- PdNiSi (#129): LDA calculated band gap 0.00 eV